Task: estimate the PET-OMat-S+D3(BJ) (machine-learned potential) result for orthorhombic In5P4As in Imm2 (remark: without LO-TO splitting).
Answer: highest Γ-point phonon frequency 331 cm-1

Q: What does r2SCAN give for MgCu2SnTeSe3 in Cm (remark: doubtful: the gap is so narrow that the bands may be inverted)?
A: The hole effective mass (harmonic mean over directions) is 0.177 m_e.